Calculated properties

We ran r2SCAN meta-GGA on the Y-Ag-Cu-In compound YAgCuIn (Imm2) and found that its theoretical band-gap energy is 0.00 eV.

When LaTe2 (C2/m) (+0.75% uniaxial strain along [100]) is calculated with LDA+SOC, the theoretical band-gap energy is 0.47 eV.

We ran OFR2 on W2Ti2S7Se (P3m1) and found that its theoretical band-gap energy is 0.00 eV.

We ran HSE06 hybrid DFT on YSc4GaN6 (Pmmm) and found that its theoretical band-gap energy is 1.28 eV.

We ran HSE06 hybrid DFT on MgGeSb2 (I-42d) and found that its theoretical band-gap energy is 0.95 eV.

We ran DFT-LDA on Mo2TaVC4 (molybdenum tantalum vanadium carbide) (R-3m) (constrained to the Ti2TaVC4 lattice) and found that its theoretical band-gap energy is 0.00 eV.

When the Ta-Au-Cu-Zn compound TaAuCuZn (F-43m) (constrained to the HfAuCuZn lattice) is calculated with HSE06 hybrid DFT, the theoretical band-gap energy is 0.00 eV.

When the Ti-Rh compound TiRh3 (P6_3/mmc) is calculated with HSE06 hybrid DFT, the theoretical band-gap energy is 0.00 eV. Measurements on TiRh3 (Pm-3m) find a band gap of 0 eV (a metal, no gap).

When the Nb-Ru compound NbRu (P4/nmm) is calculated with DFT-LDA, the theoretical band-gap energy is 0.00 eV.

When roquesite (CuInS2) (biaxial ε∥ = +3%, (001) plane) is calculated with evGW0@r2SCAN, the theoretical band-gap energy is 0.42 eV. In experiments on unstrained CuInS2 (chalcopyrite, I-42d), the band gap is 1.5 eV.

We ran B3PW91 on Li4AuBr5 (R3m) and found that its theoretical band-gap energy is 2.92 eV.

When SrInGaSnO6 (R3) is calculated with HSE06 hybrid DFT, the theoretical band-gap energy is 3.34 eV.

When Sn2ZrF8 (tin zirconium fluoride) (C2/m) (biaxial ε∥ = -2.4%, (001) plane) is calculated with DD-RSH-CAM, the theoretical band-gap energy is 6.66 eV.

When SnSi7 (tin silicide) (P-4m2) (biaxial ε∥ = -0.5%, (001) plane) is calculated with DFT (PBEsol), the theoretical band-gap energy is 0.18 eV.

We ran HSE06 hybrid DFT on the Ca-Ni-In-Zn compound CaNi2InZn2 (P-3m1) and found that its theoretical band-gap energy is 0.00 eV.

When InGa3As4 (Pmm2) (-1% biaxial strain in the (010) plane) is calculated with r2SCAN meta-GGA, the theoretical band-gap energy is 0.61 eV. In experiments on In0.25Ga0.75As (alloy, F-43m), the band gap is 1.18 eV (film, strained on GaAs, optical measurement).

We ran LAK on Fe2Sn3Si (I4mm) and found that its theoretical band-gap energy is 0.00 eV.

We ran HSE03 on the Rh-Al compound RhAl (P4/mmm) and found that its theoretical band-gap energy is 0.00 eV.

When Au3Co2NiO6 (gold cobalt nickel oxide) (C2/m) is calculated with HISS (remark: not the ground state), the theoretical band-gap energy is 0.00 eV.

When the La-Pt-Cu compound La2PtCu3 (Pmm2) is calculated with HISS, the theoretical band-gap energy is 0.00 eV.

We ran GW (G0W0@PBE) on Mg2RuH6 (magnesium ruthenium hydride) (Fm-3m) and found that its theoretical band-gap energy is 4.29 eV.

We ran GW (G0W0@PBEsol) on B1 NaBr and found that its theoretical band-gap energy is 6.66 eV. Measurements on NaBr (Fm-3m) find a band gap of 7.5 eV (rock-salt, approximate).

When BAl4Sb5 (Cm) is calculated with HSE06 hybrid DFT, the theoretical band-gap energy is 0.95 eV.

When AlBN2 (Pc) (+1.5% [001] uniaxial strain) is calculated with HSE06 hybrid DFT, the theoretical band-gap energy is 3.93 eV.